When the decomposition of surface-bound CH2CC to surface-bound CHCC and hydrogen adatom on Cu(111) is calculated with harmonic transition-state theory on RPBE//rev-vdW-DF2, the log10 of the forward rate constant in s⁻¹ (200 °C) is -1.9, the log10 of the forward rate constant in s⁻¹ (300 °C) is 0.7, the log10 of the forward rate constant in s⁻¹ (400 °C) is 2.6 and the log10 of the backward rate constant in s⁻¹ (300 °C, per site at unit coverages) is 7.5. When the decomposition of surface-bound CH2COH to surface-bound CHCOH and hydrogen adatom on Ni(111) is calculated with harmonic transition-state theory on RPBE//rev-vdW-DF2 (remark: the saddle is mainly another motion than the bond's breaking), the log10 of the forward rate constant in s⁻¹ (200 °C) is 10.2, the log10 of the forward rate constant in s⁻¹ (300 °C) is 10.7, the log10 of the forward rate constant in s⁻¹ (400 °C) is 11.0 and the log10 of the backward rate constant in s⁻¹ (300 °C, per site at unit coverages) is 5.3. We ran harmonic transition-state theory on rev-vdW-DF2 on the reaction Zn(iPr-amd)(C2H5)* → Zn(C2H5)* + iPr-amd* on Co(0001) (iPr-amd: N,N'-diisopropylacetamidinate) (remark: this method missed its lab check on barriers) and found that its log10 of the forward rate constant in s⁻¹ (200 °C) is 11.2, its log10 of the forward rate constant in s⁻¹ (300 °C) is 11.3, its log10 of the forward rate constant in s⁻¹ (400 °C) is 11.4, its log10 of the backward rate constant in s⁻¹ (300 °C, per site at unit coverages) is 7.1 and its log10 of the reaction probability per collision from the gas (300 °C) is 0.0. We ran harmonic transition-state theory on rev-vdW-DF2 on the surface reaction AlF* + H* = Al* + HF* on the Al/Co-terminated (110) facet of CoAl (remark: this method missed its lab check on barriers) and found that its log10 of the forward rate constant in s⁻¹ (200 °C, per site at unit coverages) is -16.0, its log10 of the forward rate constant in s⁻¹ (300 °C, per site at unit coverages) is -10.8, its log10 of the forward rate constant in s⁻¹ (400 °C, per site at unit coverages) is -7.2 and its log10 of the backward rate constant in s⁻¹ (300 °C, per site at unit coverages) is 12.5. When the reaction Ti(N(CH3)2)Cp(NH)* → Ti(N(CH3)2)(Cp)* + NH* on N/Ti-terminated TiN(100) is calculated with harmonic transition-state theory on RPBE//rev-vdW-DF2, the log10 of the forward rate constant in s⁻¹ (200 °C) is -11.0, the log10 of the forward rate constant in s⁻¹ (300 °C) is -6.7, the log10 of the forward rate constant in s⁻¹ (400 °C) is -3.6 and the log10 of the backward rate constant in s⁻¹ (300 °C, per site at unit coverages) is 7.0. When the reaction cyclo[CCHCHCHCH]* + O* → cyclo[CCCHCHCH]* + OH* on Mo(111) is calculated with harmonic transition-state theory on optB88-vdW//rev-vdW-DF2 (remark: the same calculation in rev-vdW-DF2 missed its lab check on barriers), the log10 of the forward rate constant in s⁻¹ (200 °C, per site at unit coverages) is 2.3, the log10 of the forward rate constant in s⁻¹ (300 °C, per site at unit coverages) is 4.1, the log10 of the forward rate constant in s⁻¹ (400 °C, per site at unit coverages) is 5.5 and the log10 of the backward rate constant in s⁻¹ (300 °C, per site at unit coverages) is 3.4. When the reaction Al(CH3)2Cl* + TiCl4* → Al(CH3)2Cl2* + TiCl3* on Al-terminated γ-TiAl(110) is calculated with harmonic transition-state theory on r2SCAN+rVV10//rev-vdW-DF2 (remark: the same calculation in rev-vdW-DF2 missed its lab check on barriers; the energy of spin polarization is rev-vdW-DF2's; only an estimate, as no saddle converged; the slab's lower magnetic state isn't used), the log10 of the forward rate constant in s⁻¹ (200 °C, per site at unit coverages) is 1.2, the log10 of the forward rate constant in s⁻¹ (300 °C, per site at unit coverages) is 3.3, the log10 of the forward rate constant in s⁻¹ (400 °C, per site at unit coverages) is 4.8 and the log10 of the backward rate constant in s⁻¹ (300 °C, per site at unit coverages) is 7.5. We ran harmonic transition-state theory on RPBE//rev-vdW-DF2 on Si2H6(ads) → SiH3SiH2(ads) + H(ads) on Ni-terminated δ-Ni2Si(100) (axes b < a < c) (remark: it probably has a faster way to split) and found that its log10 of the forward rate constant in s⁻¹ (200 °C) is 12.9, its log10 of the forward rate constant in s⁻¹ (300 °C) is 13.0, its log10 of the forward rate constant in s⁻¹ (400 °C) is 13.0 and its log10 of the reaction probability per collision from the gas (300 °C) is 0.0. We ran harmonic transition-state theory on optB88-vdW//rev-vdW-DF2 on the reaction CH2C(CH2)NCHC* → CH2C(CH2)N* + CHC* on Si-terminated NiSi2(111) (remark: the same calculation in rev-vdW-DF2 missed its lab check on barriers) and found that its log10 of the forward rate constant in s⁻¹ (200 °C) is 0.3, its log10 of the forward rate constant in s⁻¹ (300 °C) is 2.7, its log10 of the forward rate constant in s⁻¹ (400 °C) is 4.5 and its log10 of the backward rate constant in s⁻¹ (300 °C, per site at unit coverages) is 5.1. We ran harmonic transition-state theory on optB88-vdW//rev-vdW-DF2 on the dissociation step *Si(CH3)2 → *SiCH3 + *CH3 on the Al-terminated (001) facet of theta-phase CuAl2 (remark: the same calculation in rev-vdW-DF2 missed its lab check on barriers) and found that its log10 of the forward rate constant in s⁻¹ (200 °C) is 2.4, its log10 of the forward rate constant in s⁻¹ (300 °C) is 4.2, its log10 of the forward rate constant in s⁻¹ (400 °C) is 5.5 and its log10 of the backward rate constant in s⁻¹ (300 °C, per site at unit coverages) is 3.6. When the reaction Ni(cyclo[CCHCHCHCH])(CH2CHCH2)* → Ni(CH2CHCH2)* + cyclo[CCHCHCHCH]* on Al/Ni-terminated NiAl(110) is calculated with harmonic transition-state theory on RPBE//rev-vdW-DF2, the log10 of the forward rate constant in s⁻¹ (200 °C) is 7.3, the log10 of the forward rate constant in s⁻¹ (300 °C) is 8.4, the log10 of the forward rate constant in s⁻¹ (400 °C) is 9.2 and the log10 of the backward rate constant in s⁻¹ (300 °C, per site at unit coverages) is 9.3. When dissociation of adsorbed CHNH into HCN* and H* on Si-terminated C54 TiSi2(111) is calculated with harmonic transition-state theory on r2SCAN+rVV10//rev-vdW-DF2 (remark: the same calculation in rev-vdW-DF2 missed its lab check on barriers), the log10 of the forward rate constant in s⁻¹ (200 °C) is 1.4, the log10 of the forward rate constant in s⁻¹ (300 °C) is 3.5, the log10 of the forward rate constant in s⁻¹ (400 °C) is 4.9 and the log10 of the backward rate constant in s⁻¹ (300 °C, per site at unit coverages) is 5.7. We ran harmonic transition-state theory on optB88-vdW//rev-vdW-DF2 on CH2NC* → CH2* + CN* on the Ni/Si-terminated NiSi(010) surface (b < a < c) (remark: the same calculation in rev-vdW-DF2 missed its lab check on barriers) and found that its log10 of the forward rate constant in s⁻¹ (200 °C) is 3.4, its log10 of the forward rate constant in s⁻¹ (300 °C) is 5.2, its log10 of the forward rate constant in s⁻¹ (400 °C) is 6.6 and its log10 of the backward rate constant in s⁻¹ (300 °C, per site at unit coverages) is -0.3. We ran harmonic transition-state theory on rev-vdW-DF2 on Co(CO)* → Co* + CO* on the Co/Si-terminated CoSi2(110) surface (remark: this method missed its lab check on barriers) and found that its log10 of the forward rate constant in s⁻¹ (200 °C) is 6.8, its log10 of the forward rate constant in s⁻¹ (300 °C) is 7.8, its log10 of the forward rate constant in s⁻¹ (400 °C) is 8.6 and its log10 of the backward rate constant in s⁻¹ (300 °C, per site at unit coverages) is 6.4. We ran harmonic transition-state theory on r2SCAN+rVV10//rev-vdW-DF2 on CH2OH(a) → CHOH(a) + H(a) on the Ru(0001) surface with a preadsorbed oxygen density of 3.9 atoms/nm² (surface cell area 1.02 nm²) (remark: the same calculation in rev-vdW-DF2 missed its lab check on clean surfaces' barriers) and found that its log10 of the forward rate constant in s⁻¹ (200 °C) is 8.8, its log10 of the forward rate constant in s⁻¹ (300 °C) is 9.5, its log10 of the forward rate constant in s⁻¹ (400 °C) is 10.1 and its log10 of the backward rate constant in s⁻¹ (300 °C, per site at unit coverages) is 7.0. We ran harmonic transition-state theory on rev-vdW-DF2 on the cyclo[CH(SiCl2)CHCHCHCH](a) → Cp(a) + SiCl2(a) step on a CoSi(100) slab with mixed Co–Si termination (remark: this method missed its lab check on barriers) and found that its log10 of the forward rate constant in s⁻¹ (200 °C) is 6.5, its log10 of the forward rate constant in s⁻¹ (300 °C) is 7.7, its log10 of the forward rate constant in s⁻¹ (400 °C) is 8.6 and its log10 of the backward rate constant in s⁻¹ (300 °C, per site at unit coverages) is 9.4.